Computed values

r2SCAN+rVV10 run on CuGa3As2Te2 (space group P-4m2, #115) finished: formation energy = -0.4 eV per atom
r2SCAN run on SiHS (space group R-3) finished: formation energy = -0.3 eV per atom
r2SCAN run on Fe2NiRh (space group P4/mmm, #123) finished: formation energy = -0.1 eV per atom
r2SCAN+rVV10 run on SrRhP (space group P-6m2, #187) finished: formation energy = -1.0 eV per atom